DFT results

crystal & symmetry & system & functional & remark & result \\
\hline
tetragonal Ba$_{3}$ZnP$_{2}$O & No. 123 & - & r2SCAN meta-GGA & - & directional harmonic mean hole mass ⟨1/m$_{h}$*⟩⁻¹ 0.384 m_0 \\
monoclinic PdS$_{5}$ & No. 12 & - & r2SCAN meta-GGA & doubtful: it relaxed to a cell whose proportions differ from the given one's by over 8% & directional harmonic mean hole mass ⟨1/m$_{h}$*⟩⁻¹ 0.275 m_0; G$_{H}$ 15.50 GPa; Young's modulus (Voigt–Reuss–Hill average) 38.99 GPa; Poisson's ratio from the Hill-averaged bulk and shear moduli 0.258; v$_{L}$ (polycrystal) 3.671 km s⁻¹ \\
orthorhombic BaCa$_{3}$Se$_{4}$ & No. 65 & - & MS-PBEl & - & directional harmonic mean hole mass ⟨1/m$_{h}$*⟩⁻¹ 0.484 m_0 \\
monoclinic C$_{6}$H$_{18}$SSi$_{2}$ & No. 15 & - & r2SCAN+D3(BJ) & doubtful & directional harmonic mean hole mass ⟨1/m$_{h}$*⟩⁻¹ 3.874 m_0 \\
rhombohedral InScZnO$_{4}$ & No. 160 & (0001) biaxial strain, ε = +1% & DFT (PBEsol) & doubtful & directional harmonic mean hole mass ⟨1/m$_{h}$*⟩⁻¹ 2.171 m_0 \\
monoclinic FeOBr & No. 13 & - & rVV10 & doubtful: the gap is so narrow that the bands may be inverted & directional harmonic mean hole mass ⟨1/m$_{h}$*⟩⁻¹ 1.079 m_0 \\
MgMoO4 & C2/c & - & rVV10 & doubtful & directional harmonic mean hole mass ⟨1/m$_{h}$*⟩⁻¹ 1.450 m_0 \\
monoclinic C$_{4}$S$_{6}$ & No. 14 & under 6 GPa pressure & rVV10 & - & directional harmonic mean hole mass ⟨1/m$_{h}$*⟩⁻¹ 0.821 m_0 \\
Li3NbO4 & I-42m & - & r2SCAN meta-GGA & - & directional harmonic mean hole mass ⟨1/m$_{h}$*⟩⁻¹ 2.207 m_0 \\
Cs2NaFeBr6 & Fm-3m & - & M06-SX & not the ground state; doubtful & directional harmonic mean hole mass ⟨1/m$_{h}$*⟩⁻¹ 1.183 m_0 \\
CaSn2S3 & P-3m1 & - & WC & - & directional harmonic mean hole mass ⟨1/m$_{h}$*⟩⁻¹ 0.178 m_0; G$_{H}$ 34.45 GPa; Young's modulus (Voigt–Reuss–Hill average) 87.22 GPa; elastic modulus C$_{11}$ 103.3 GPa; elastic modulus C$_{12}$ 32.71 GPa \\
monoclinic Mg$_{3}$ZnGe$_{8}$O$_{20}$ & No. 6 & - & DFT (PBEsol) & - & directional harmonic mean hole mass ⟨1/m$_{h}$*⟩⁻¹ 2.094 m_0; median ħω of optical transitions 9.782 eV \\
monoclinic YSeS & No. 8 & - & SCAN+rVV10 & - & directional harmonic mean hole mass ⟨1/m$_{h}$*⟩⁻¹ 0.881 m_0 \\
trigonal ZrMo$_{2}$O$_{8}$ & No. 164 & under uniaxial strain of +2% in the [11$\bar{2}$0] direction & TM & doubtful: the cells may differ in a second way, such as a distortion that only some of them made, so their differences needn't come from the stated change & directional harmonic mean hole mass ⟨1/m$_{h}$*⟩⁻¹ 2.326 m_0 \\
tetragonal In$_{2}$CS & No. 122 & - & DFT (PBEsol) & - & directional harmonic mean hole mass ⟨1/m$_{h}$*⟩⁻¹ 0.169 m_0; median ħω of optical transitions 4.381 eV \\
cubic K$_{2}$TeBr$_{6}$ & - & under uniaxial strain of -3% in the [001] direction & r2SCAN meta-GGA & - & directional harmonic mean hole mass ⟨1/m$_{h}$*⟩⁻¹ 1.226 m_0; strain energy 1.259 meV atom⁻¹; uniaxial stress σ (positive in tension) -0.365 GPa \\
cubic Rb$_{2}$PdH$_{6}$ & No. 225 & (001) biaxial strain, ε = -0.5% & DFT (PBEsol) & doubtful & directional harmonic mean hole mass ⟨1/m$_{h}$*⟩⁻¹ 3.296 m_0 \\
CuPt-ordered Ga$_{2}$PAs & - & under 1.5 GPa pressure & DFT (PBEsol) & - & directional harmonic mean hole mass ⟨1/m$_{h}$*⟩⁻¹ 0.150 m_0 \\
Cs2Te3 & Cmc21 & +2% uniaxial strain along [100] & AM05 & - & directional harmonic mean hole mass ⟨1/m$_{h}$*⟩⁻¹ 1.213 m_0 \\
orthorhombic CdHgSSe & No. 46 & - & r2SCAN meta-GGA & doubtful: the gap is so narrow that the bands may be inverted & directional harmonic mean hole mass ⟨1/m$_{h}$*⟩⁻¹ 0.100 m_0 \\
orthorhombic BaYLiSSe$_{2}$ & No. 63 & - & DFT (PBEsol) & - & directional harmonic mean hole mass ⟨1/m$_{h}$*⟩⁻¹ 0.535 m_0 \\
tetragonal SrSnO$_{3}$ & No. 140 & (001) biaxial strain, ε = +1.5% & r2SCAN meta-GGA & doubtful & directional harmonic mean hole mass ⟨1/m$_{h}$*⟩⁻¹ 1.730 m_0 \\
monoclinic C12H8AgN5O3 & C2 & at p = 4.5 GPa & rVV10 & doubtful & directional harmonic mean hole mass ⟨1/m$_{h}$*⟩⁻¹ 3.623 m_0 \\
cubic K$_{2}$MgPbI$_{6}$ & No. 225 & - & DFT (PBEsol) & doubtful & directional harmonic mean hole mass ⟨1/m$_{h}$*⟩⁻¹ 0.838 m_0 \\
tetragonal NaNbO$_{3}$ & No. 99 & shear strain of +5.4% between the [001] and [110] directions & DFT (PBEsol) & doubtful & directional harmonic mean hole mass ⟨1/m$_{h}$*⟩⁻¹ 1.591 m_0 \\
Zn2Pb2GeO8 & C2/m & on the lattice of Zn2Sn2GeO8 & mBJ & doubtful & directional harmonic mean hole mass ⟨1/m$_{h}$*⟩⁻¹ 2.048 m_0 \\
monoclinic C$_{2}$H$_{6}$O$_{6}$ & No. 14 & - & rVV10 & doubtful & directional harmonic mean hole mass ⟨1/m$_{h}$*⟩⁻¹ 1.778 m_0 \\
CsKTeSe & P3m1 & - & rSCAN & - & directional harmonic mean hole mass ⟨1/m$_{h}$*⟩⁻¹ 1.848 m_0 \\
tetragonal MgZnO$_{2}$ & No. 122 & - & r2SCAN-L & - & directional harmonic mean hole mass ⟨1/m$_{h}$*⟩⁻¹ 1.115 m_0 \\
orthorhombic ZnPb$_{3}$O$_{4}$ & No. 38 & - & vdW-DF3-opt2 & - & directional harmonic mean hole mass ⟨1/m$_{h}$*⟩⁻¹ 1.830 m_0 \\
rhombohedral LuSF & No. 166 & shear strain of +3.38% between the [0001] and [11$\bar{2}$0] directions & r2SCAN+D3(BJ)-ATM & - & directional harmonic mean hole mass ⟨1/m$_{h}$*⟩⁻¹ 0.548 m_0; strain energy 1.992 meV atom⁻¹; tangential stress 1.042 GPa \\
BaCa3O4 & Cmmm & - & DFT (PBEsol) & doubtful & directional harmonic mean hole mass ⟨1/m$_{h}$*⟩⁻¹ 0.922 m_0 \\